First-principles data

Compound; Space group; System; Functional; Remark; Result
wurtzite AlN with Ti on 2.08% of the cation sites and C on 2.08% of the anion sites; -; stress-free, one quasi-random Al47TiCN47 cell; r²SCAN+rVV10; -; "ρ 3.294 g/cm3; effective frequency of polar phonons polarised perpendicular to c 677 cm^-1; effective polar phonon frequency along c 617 cm^-1"
bare (110) face of molybdenum; -; "reaction [C4H9S]* + MoOCl4 → Cl* + [C4H9S]MoOCl3* at a full inhibitor layer of butanethiol (bound by BuSH → C4H9S* + ½ H2; 5.9 per nm²), 1.54 nm² cell, gas at 10 Pa"; transition-state theory on optB88-vdW//r²SCAN+rVV10; "not checked against measurements; each molecule is taken to wait as the bound ion; from a constrained structure, not a true saddle; the adsorbed precursor is ionized, so this holds only at about one per cell; the top may be a constrained point on the way into the layer; with estimated vibrations"; log k (base 10, k in s⁻¹) for the surface reaction from the adsorbed state at 400 °C -4.7
gaseous TaO2F⁺; -; doublet, cation of: fluorodioxotantalum; ωB97X-D3(BJ); -; ZPE correction 0.189 eV
gallium nitride GaN; -; B-on-Ga substitution, net spin 1 μB at charge +1 and 0 μB at charge 0; DD-r²SCAN + one-dimensional multiphonon theory with HSE06 coupling; "from an extrapolated curve; other routes probably dominate; such values missed their lab check badly, and real capture can be far faster"; hole-capture cross section of the 0 charge state at 300 K, direct multiphonon process 7.3e-23 cm²
rs-AlN with 4.17 cation% Ca and 4.17 cation% Ti; -; stress-free, one quasi-random Al44Ca2Ti2N48 cell; DFT-PBEsol; not checked against measurements; cell parameter a 4.093 angstrom
near-interface Ge dangling-bond defect (three Ge–Ge back bonds) in the nitrided GeO2/Ge(001) stack; -; 0.9 Å into the Ge from interface 1, total charge 0, reaction: Ge• + H2 → Ge-H + H; DFT-r2SCAN; "one path at one site in one model; the released atom ends up bonded, not free; an end point may not be fully relaxed; the path dips below its end; only H's modes are counted; not checked against measurements"; "zero-point energy correction to the forward activation energy, with hydrogen -0.112 eV; zero-point correction to the forward migration or reaction barrier for ²H -0.079 eV; ZPE correction to the reverse activation energy (H) -0.116 eV; zero-point vibrational energy correction to the reverse activation barrier, deuterium isotope -0.082 eV; reaction ZPE change, products minus reactants, with ¹H 0.004 eV; ZPE correction to the reaction energy (D) 0.003 eV"
In-Ga-O in the amorphous phase (In:Ga at. ratio 3:1); -; "In atom (with a share of the trapped electrons; neighbours O at 2.07, 2.14 and 2.15 Å; nearest metal In at 2.87 Å; 1.81 Å from the defect) at an O vacancy (charge 0; the missing O was bonded to 4 In; nearest metals In at 1.8 Å, In at 2.2 Å, In at 2.3 Å, In at 2.4 Å and Ga at 3.6 Å)"; HSE06 on r²SCAN geometries; "such values missed their lab check, which had only other elements; a learned potential made the glass"; "quadrupole coupling constant C_Q of ¹¹⁵In 259 MHz; quadrupolar asymmetry 0.12"
interstitial hydrogen in low-density amorphous InGaZnO4 (5.24 g/cm³); -; charge -1, with H bonded to In at 1.77 Å, and 2.69 Å from the nearest O; DFT-r2SCAN; "a learned potential made the glass; this method's wavenumbers just missed their lab check"; "highest H vibrational frequency in the harmonic approximation 1582 cm^-1; q_Bader(H) -0.38 e"
H atom loss on electron ionization of gaseous PH(CF3) leaving a rearranged P(CF3)⁺ cation and 2 free electrons; -; -; r²SCAN-D4//ωB97X-D3(BJ); not checked against measurements; thermochemical reaction threshold ΔE(0 K) 11.35 eV
reaction Mo(N(CH3)2)4* → Mo(N(CH3)2)3* + N(CH3)2* on Si-terminated tetragonal MoSi2(112) precovered with 15.7 Si per nm²; -; 1.65 nm² cell; r²SCAN+rVV10//rev-vdW-DF2; "the same calculation in rev-vdW-DF2 missed its lab check on clean surfaces' barriers; the surface itself rearranges; the layer rearranges into a lower form than its reference; an adsorbed state may be short-lived; the barrier may be too high, as the path starts above the reactants' lowest state; the search may have missed a lower arrangement of the layer; the layer is metastable"; forward barrier E_a,fwd, referenced to the adsorbed reactant 0.69 eV
In-Ga-O in the amorphous phase (In:Ga at. ratio 1:5); -; "Ga atom (bonded to 4 O; 3.65 Å from the defect) at an O vacancy holding one H (charge -1; as H on metal; the missing O was bonded to 3 Ga; nearest metals Ga at 2.1 Å, Ga at 2.2 Å, Ga at 2.3 Å, Ga at 3.1 Å and Ga at 3.7 Å)"; DFT-r2SCAN; "such values missed their lab check; a learned potential made the glass; metals trap two of the electrons, and in HSE06 such forms are almost never as stable as charge +1; includes a lasting rearrangement of the glass"; "C_Q(⁷¹Ga) -16.8 MHz; quadrupolar asymmetry 0.79"
fluorine incorporated in place of oxygen in an amorphous oxide of In, Ga and Zn in the atomic ratio 4:1:1; -; at an O site originally bonded to Ga at 2.00 Å, Zn at 2.07 Å, In at 2.27 Å, In at 2.30 Å; DD-PBE0; "a learned potential made the glass; not checked against measurements; one site in one model"; reaction energy for filling the oxygen vacancy with ½F2 (charge state +2 → +1, Fermi level at the CBM, negative if favorable) -4.13 eV
interstitial H in amorphous Ga-Zn oxide (Ga:Zn = 1:1); -; 162-atom sample no. 7; HISS + transition-state theory with r²SCAN prefactors; "a learned potential made the glass; the activation energy is too high, to judge by measurements"; "lg(D / cm² s⁻¹) at 100 °C for q = +1 -19.6; lg(D / cm² s⁻¹) at 200 °C for q = +1 -15.7; lg(D / cm² s⁻¹) at 300 °C for q = +1 -13.2; lg(D / cm² s⁻¹) at 400 °C for q = +1 -11.4"
cubic HfO2 (111) slab model (space group P-43m, 5 cation layers, no substrate); -; at +3% biaxial strain, bare, held to its symmetry; r²SCAN+rVV10; "not checked against measurements; keeps its phase only while its symmetry is held; the k-mesh can miss a band edge"; "ionization potential E_vac − E_VBM at the positively polarized surface 6.68 eV; ionization potential of the negatively polarized surface 6.63 eV; electron affinity χ of the positively poled surface 2.47 eV; electron affinity χ of the negatively poled surface 2.42 eV; theoretical band gap (counting any surface states) 4.21 eV"
vacuum-separated Hf0.5Zr0.5O2 (111) slab containing 5 cation layers and constructed from the monoclinic structure (space group P21/c); -; Hf and Zr in alternate planes, with 2 H2O taken up on each face per 49 Å² cell; LDA on r²SCAN+rVV10 geometries; "not checked against measurements; sensitive to the arrangement of H"; absolute electrostatic potential energy difference between the vacuum regions on either side of the slab 0.04 eV
HI + O → OH + I (all species adsorbed on Si-terminated IrSi(011), unit cell with b < a < c); -; -; harmonic transition-state theory on rev-vdW-DF2; this method missed its lab check on barriers; "lg(k_f/s⁻¹) at 200 °C, site-normalised, unit coverages 11.8; lg(k_f/s⁻¹) at 300 °C, site-normalised, unit coverages 12.0; lg(k_f/s⁻¹) at 400 °C, site-normalised, unit coverages 12.1; log10 k_b (s⁻¹ per site, unit coverages) at 300 °C -8.0"
gas-phase dissociation BH3(OMe2)⁺ → BH2(OMe2)⁺ + H; -; -; ωB97M-V//ωB97X-D3(BJ); not checked against measurements; dissociation energy D_0 0.38 eV
fluorinated β-Ga2O3(010), θ(F) = 11.6 nm⁻²; -; reaction Ga* + 3 F* + C2H6(g) → Ga vacancy + GaF2(C2H5)(g) + HF(g) at a top Ga atom (originally bonded to 3 F and 2 O), 1.37 nm² cell; rev-vdW-DF2//r²SCAN+rVV10; "r2SCAN+rVV10 missed its lab check on which materials etch; the surface is metastable, as it has a lower form"; overall ΔE per removed atom 4.48 eV
2H-WS2; -; Cr interstitial; r²SCAN+rVV10; a lower state may be missing; "number of unpaired spins in charge state +2 4; number of unpaired spins in charge state +1 5; local magnetic moment on the Cr atom in charge state +2, within its PAW sphere 3.31 μ_B; local magnetic moment on the Cr atom in charge state +1, within its PAW sphere 3.65 μ_B"
ZrO2 (Pca2₁) doped with Ti at 18.8% of the cation sublattice; -; stress-free, one quasi-random Zr26Ti6O64 cell, single domain, axis 1 the long one and 3 along the polarization as counted from fluorite; DFT-r2SCAN; "not checked against measurements; uncertain, as one strain is very soft"; "piezoelectric tensor component d31 -22.9 pm/V; piezoelectric tensor component d32 -3.4 pm/V; piezoelectric tensor component d15 -19.8 pm/V; piezoelectric tensor component d24 7.0 pm/V"
CF2 on clean Rh(111); -; coverage 1.01 per nm², intact; r²SCAN+rVV10; -; "surface preparation energy (distortion to the adsorption geometry) 0.16 eV; E(adsorbate in adsorbed geometry) − E(relaxed free adsorbate) 0.11 eV; interaction energy of the deformed adsorbate and surface -3.28 eV; nonlocal dispersion contribution to the adsorption energy -0.24 eV; ZPE change on adsorption 0.06 eV; largest harmonic wavenumber of the adsorbed species 1028 cm^-1"
ThCr2Si2-type LaPd2As2; -; r2SCAN structure; HSE06 + Boltzmann transport with a constant mean free path; the same calculation in r2SCAN missed its lab check; "low-field ordinary Hall constant at 295 K for a field applied along the a direction (positive if hole-like) 4.33 ×10⁻¹⁰ m³/C; initial slope dρ_H/dB of the ordinary Hall resistivity at 295 K for B ∥ c (negative if electron-like) 2.90 ×10⁻¹⁰ m³/C; 295 K ordinary Hall coeff. (low field, avg. over directions, − for electrons, + for holes) 3.86 ×10⁻¹⁰ m³/C"
4H-SiC; -; P-on-Si substitution adjacent to a C vacancy, 4H polytype, charge +2, spin 1/2, on the quasi-cubic site of C and the quasi-cubic site of Si, about C3v symmetry, nucleus: C with 4 Si at 1.87 to 1.89 Å, 4.34 Å from the atom with the most spin, mean of 6 alike; DFT-HSE06; -; "A(¹³C) principal value (smallest in magnitude) 1.99 MHz; ¹³C hyperfine tensor eigenvalue with the second-largest absolute value 2.08 MHz; ¹³C hyperfine principal value A_zz (largest in magnitude) 4.08 MHz; core spin-polarisation contribution to the ¹³C Fermi contact term -0.58 MHz"
Cl-loss channel forming La(SiH3)Cl⁻ in DEA to gaseous La(SiH3)Cl2; -; -; ωB97M-V//ωB97X-D3(BJ); not checked against measurements; thermochemical reaction threshold ΔE(0 K) 4.06 eV
the gas-phase ion-pair formation e⁻ + ZnMe(OCH2CF3) → Zn(OCH2CF3)⁻ + CH3⁺ + e⁻; -; -; B2GP-PLYP-D3(BJ)//ωB97X-D3(BJ); not checked against measurements; thermochemical reaction threshold ΔE(0 K) 10.90 eV
amorphous mixed oxide of indium, gallium and zinc in the atomic proportions 1:4:1; -; "O atom (bonded to 1 In and 2 Ga; 2.68 Å from the defect) at an O vacancy (charge +2; the missing O was bonded to 1 In and 2 Ga; nearest metals Ga at 2.1 Å, Ga at 2.3 Å, Ga at 2.5 Å, In at 2.9 Å and Ga at 2.9 Å)"; LAK on r²SCAN geometries; "such values missed their lab check; a learned potential made the glass"; ¹⁷O NMR quadrupolar coupling parameter C_Q 5.34 MHz
near-interface hydrogen interstitial in SiO2/Si(001) model 2; -; 0.4 Å into the Si from interface 2, bonded to 2 Si at charge +1, bonded to 1 Si at charge -1, Fermi level at the VBM of Si, against H2 molecules; HISS; "one site in one model; not checked against measurements"; "E^f (q = 0) 1.25 eV; E^f (q = -1) 2.36 eV"
amorphous mixed oxide of indium, gallium and zinc in the atomic proportions 10:1:1; -; "In atom (bonded to 4 O; to 5 O without the defect; 2.62 Å from the defect) at an O vacancy (charge 0; the missing O was bonded to 2 In and 1 Ga; nearest metals Ga at 1.8 Å, In at 2.1 Å, In at 2.6 Å, In at 3.1 Å and In at 3.2 Å)"; DFT-r2SCAN; "such values missed their lab check, which had only other elements; a learned potential made the glass; it may ionize in a larger cell; the sign means little, as η is near 1"; "quadrupole coupling constant C_Q of ¹¹⁵In -223 MHz; quadrupolar asymmetry 0.95"
amorphous SiO2 surface with a coverage of 4.1 OH/nm²; -; "etch step (*O)SiCl3 + HCl(g) + H2O(g) → *OH + H2O(g) + SiCl4(g) (HCl breaking the last Si-O back bond, with H2O as the proton's relay; once the site has reacted with 2 HCl), at the Si that starts bonded to O at 1.61, Cl at 2.01, Cl at 2.03 and Cl at 2.04 Å, whose 1.61 Å bond breaks, 1.45 nm² cell"; rev-vdW-DF2//r²SCAN+rVV10; "r2SCAN+rVV10 missed its lab check on barriers; a proton is already shared or passed in the adsorbed state; one patch of a glass that a learned potential made; one site of one small amorphous model; the surface is metastable, as it has a lower form"; "activation barrier relative to the adsorbed reactants 1.23 eV; overall reaction barrier, taken as the greatest climb from any state to a later one on the energy profile including desorption 1.29 eV"
Ge; -; Ru at a substitutional site, in its lowest form at each charge; DFT-HSE06; -; "defect relaxation volume in charge state -1 at E_F = E_VBM -3.0 Å^3; Ω_rel for q = -1 with E_F at the conduction-band minimum -11.2 Å^3; lower bound over defect orientations of the formation energy change per unit tensile biaxial strain in the (001) plane, charge -1, Fermi level at VBM -16 meV/%; (dE_f/dε_∥)_max over orientations, (001) biaxial strain, tension positive, q = -1, E_F = E_VBM 35 meV/%; dE_f/dε for uniaxial stress ∥ [110] (ε > 0 in tension, q = -1, E_F = E_VBM, min. over orientations) -47 meV/%; maximum strain derivative of the defect formation energy over orientations, uniaxial tension along [110], charge state -1, Fermi level at the VBM 31 meV/%"
amorphous In-Ga-Zn oxide (In:Ga:Zn = 1:2:1); -; "O atom (bonded to 1 In, 1 Ga and 1 Zn; to 2 In, 1 Ga and 1 Zn without the defect; 3.72 Å from the defect) at an O vacancy holding one H (charge +1; as H on metal; the missing O was bonded to 1 In and 2 Ga; nearest metals Ga at 1.9 Å, In at 2.0 Å, Ga at 2.9 Å, In at 3.1 Å and Zn at 3.3 Å)"; DFT-r2SCAN; "such values missed their lab check; a learned potential made the glass; includes a lasting rearrangement of the glass; the sign means little, as η is near 1"; "¹⁷O NMR quadrupolar coupling parameter C_Q 2.57 MHz; quadrupolar asymmetry 0.95"
SrMgPt intermetallic; Pnma; r2SCAN structure, axes b < a < c; r²SCAN + spin-orbit coupling + Boltzmann transport with a constant mean free path; "the same calculation in r2SCAN missed its lab check; the mean Hall coefficient's sign depends on the scattering that is assumed"; "low-field ordinary Hall constant at 295 K for a field applied along the a direction (positive if hole-like) -3.29 ×10⁻¹⁰ m³/C; ordinary R_H at 295 K (H ∥ b, low-field limit, negative if electron-like) 3.42 ×10⁻¹⁰ m³/C; initial slope dρ_H/dB of the ordinary Hall resistivity at 295 K for B ∥ c (negative if electron-like) -0.625 ×10⁻¹⁰ m³/C; 295 K ordinary Hall coeff. (low field, avg. over directions, − for electrons, + for holes) -0.164 ×10⁻¹⁰ m³/C"